Simulation summary

Compound  Symmetry  Functional  Electron effective mass [m_0]
Li4Mg2SiGeO8  Pm  r2SCAN  0.48